DFT results

When orthorhombic AsCs2Sb in No. 19 (temperature: 300) is calculated with Boltzmann equation in r²SCAN+rVV10, the average κ_lat (r2SCAN+vdW, 300 K) is 0.28 W/m-K, the lattice thermal conductivity along the least conductive direction at 300 K (BTE, r2SCAN) is 0.21 W/m-K, the ratio of maximum to minimum directional lattice thermal conductivity at 300 K from the Boltzmann transport equation with the r2SCAN functional is 1.83, the mean relative phonon linewidth at 300 K (BTE, r2SCAN) is 5.10 % and the wave-like tunneling fraction of the lattice thermal conductivity at 300 K from the Boltzmann transport equation with r2SCAN is 38.00 %.